{"formula": "BaCaMgZn", "sg": "F-43m", "case": "neutral Ca-on-Mg antisite, 32-atom cell, from the pure elements", "xc": "optB88-vdW", "remark": "doubtful: it includes the strain energy of another functional's geometry", "formation energy E_f [eV]": 0.71}
{"formula": "Gd3CuO6 (110)", "sg": "P-1, triclinic", "case": "8.8 Å slab", "xc": "HSE06", "net magnetic moment μ [μB per atom]": 2.10}
{"formula": "La3Pd2CuAl3", "sg": "P-62m, hexagonal", "xc": "r2SCAN+SOC", "DOS near EF (about ±0.2 eV) [states/eV per atom]": 0.539}
{"formula": "Ta3Cr5N4", "sg": "P4mm", "xc": "GGA-PBEsol", "remark": "doubtful", "DOS near EF (about ±0.4 eV) [states/eV per atom]": 0.407, "spin polarization near EF [%]": 7.58, "largest single-site spin moment (m_max) [Bohr magnetons]": 1.958}
{"formula": "Gd7RuI12", "sg": "R-3, rhombohedral", "xc": "SevenNet-l3i5+D3(BJ) (machine-learned potential)", "Voigt–Reuss–Hill shear modulus [GPa]": 8.26, "Young's modulus (Voigt–Reuss–Hill average) [GPa]": 21.98, "elastic stiffness c11 [GPa]": 33.75, "elastic stiffness c12 [GPa]": 16.91, "elastic stiffness c13 [GPa]": 16.06, "elastic stiffness c33 [GPa]": 29.18}
{"formula": "SnZnGe2O6 (010)", "sg": "C2/c, monoclinic", "case": "10.2 Å slab", "xc": "HISS", "theoretical minimum direct band gap [eV]": 3.816}
{"formula": "CaAl2B2O7", "sg": "R32, rhombohedral", "case": "In_Al, 1 of 8 replaced", "xc": "r2SCAN+rVV10", "theoretical largest Eg near the Fermi energy [eV]": 4.740, "theoretical E_gap (HOMO-LUMO) [eV]": 4.740}
{"formula": "InAlO3", "sg": "Pnma", "case": "(100) surface, 10.5 Å film", "xc": "rSCAN", "electron affinity χ [eV]": 4.65}
{"formula": "Ni8Sb", "sg": "I4/mmm", "case": "(100) surface, 11.3 Å film", "xc": "vdW-DF-C09", "DOS near EF (about ±0.2 eV) [states/eV per atom]": 1.593, "spin polarization near EF [%]": -55.41, "largest single-site spin moment (m_max) [Bohr magnetons]": 0.563}
{"formula": "Hf6MnAsP", "sg": "P-6, hexagonal", "xc": "HSE06", "remark": "doubtful: it includes the strain energy of another functional's geometry", "ΔEf [eV per atom]": -0.57}
{"formula": "LaTiPt2Zn", "sg": "I-4m2, tetragonal", "xc": "MACE-MPA-0 (machine-learned potential)", "remark": "without LO-TO splitting", "ω_max(Γ) [1/cm]": 205}
{"formula": "ScZnGaAl", "sg": "Pmmm", "case": "neutral Sc vacancy, 32-atom cell, from the pure elements", "xc": "HSE06", "remark": "doubtful: it includes the strain energy of another functional's geometry", "formation energy E_f [eV]": 2.79}
{"formula": "MgBeCd2Te4", "sg": "Cm, monoclinic", "xc": "GGA-PBEsol", "average volume per atom [Å³ per atom]": 30.6}
{"formula": "CoPSe", "sg": "P213", "case": "(001) surface, 8.3 Å film", "xc": "r2SCAN+rVV10", "theoretical minimum direct band gap [eV]": 0.348}
{"formula": "TiPd4Al3 (11-20)", "sg": "R-3m, rhombohedral", "case": "10.9 Å slab", "xc": "HSE06", "remark": "doubtful: it includes the strain energy of another functional's geometry", "surface energy σ [J/m2]": 1.44}
{"formula": "trirutile Ta2VO6", "xc": "HISS", "remark": "not the ground state", "theoretical largest Eg near the Fermi energy [eV]": 2.093, "theoretical E_gap (HOMO-LUMO) [eV]": 2.093, "largest single-site spin moment (m_max) [Bohr magnetons]": 2.363}
{"formula": "CrPt3 (0001)", "sg": "P63/mmc, hexagonal", "case": "6.7 Å slab", "xc": "PBEsol+DMFT", "maximum dynamically screened moment of a d shell in the paramagnetic state [Bohr magnetons]": 4.228, "largest instantaneous d-shell moment m_inst [Bohr magnetons]": 4.332}
{"formula": "RhNi2Al3", "sg": "P4/mmm", "xc": "r2SCAN+rVV10", "ΔEf [eV per atom]": -0.82}
{"formula": "CuAsF5", "sg": "C2/c, monoclinic", "xc": "r2SCAN+D3(BJ)", "net spin magnetisation per cell [Bohr magnetons]": 4, "largest single-site spin moment (m_max) [Bohr magnetons]": 0.788}
{"formula": "Pb3CdSSe3", "sg": "P1, triclinic", "case": "Se_S[0], supercell of 32 atoms", "xc": "LDA", "theoretical largest Eg near the Fermi energy [eV]": 0.618, "theoretical E_gap (HOMO-LUMO) [eV]": 0.618}
{"formula": "Mo2SSe2Te", "sg": "Pmn21, orthorhombic", "case": "V_Te[0], relative to the pure elements, supercell of 24 atoms", "xc": "r2SCAN+rVV10", "formation energy E_f [eV]": 2.24}
{"formula": "FeIr2Rh", "sg": "I-4m2, tetragonal", "xc": "PBEsol+DMFT", "maximum dynamically screened moment of a d shell in the paramagnetic state [Bohr magnetons]": 1.960, "largest instantaneous d-shell moment m_inst [Bohr magnetons]": 2.493, "quasi-particle mass in units of the bare band mass": 2.812}
{"formula": "RuIr5 (110)", "sg": "P4/mmm, tetragonal", "case": "7.6 Å slab", "xc": "r²SCAN", "DOS near EF (about ±0.2 eV) [states/eV per atom]": 1.277}
{"formula": "Y3FeAl3Sn2", "sg": "P-62m, hexagonal", "xc": "r²SCAN", "DOS near EF (about ±0.4 eV) [states/eV per atom]": 0.440}
{"formula": "Nb6WAl", "sg": "Pm-3, cubic", "case": "Nb_W[0], supercell of 32 atoms", "xc": "r2SCAN+D3(BJ)", "DOS near EF (about ±0.4 eV) [states/eV per atom]": 0.802}
{"formula": "K3BiAs6Se12", "sg": "P-3", "xc": "AM05", "theoretical largest Eg near the Fermi energy [eV]": 1.423, "theoretical E_gap (HOMO-LUMO) [eV]": 1.423}
{"formula": "MgRh4Zn2In", "sg": "P4/mmm, tetragonal", "case": "Au_Mg, 1 of 4 replaced", "xc": "rMS-RPBEl", "remark": "doubtful: it includes the strain energy of another functional's geometry", "substitution energy E_sub [eV]": 1.41}
{"formula": "SrAg3Al2", "sg": "P6/mmm, hexagonal", "case": "In_Ag, 1 of 18 replaced", "xc": "r²SCAN", "lattice parameter a [Å]": 5.801, "c [Å]": 4.268, "mean distance between the dopant and its 8 nearest neighbours [Å]": 2.891, "ΔV_atom/V_atom [%]": 0.821}
{"formula": "Bi5SbSe2Te7", "sg": "P1", "case": "I substituting for Se (next to 6 Bi), 1 in 4", "xc": "PET-MAD-S 1.6+D3(BJ) (machine-learned potential)", "substitution energy E_sub [eV]": 0.11}
{"formula": "CaSi2", "sg": "I41/amd, tetragonal", "case": "Sr_Ca, 1 of 18 replaced", "xc": "r²SCAN", "lattice parameter a [Å]": 4.273, "c [Å]": 13.53, "mean distance between the dopant and its 12 nearest neighbours [Å]": 3.219, "ΔV_atom/V_atom [%]": 0.642}
{"formula": "Al5NAs4", "sg": "Cm, monoclinic", "xc": "WC", "effective mass of electrons [m_0]": 0.12}
{"formula": "PtAg", "sg": "Pmmn", "xc": "PET-OMAD-S (machine-learned potential)", "average volume per atom [Å³ per atom]": 15.8}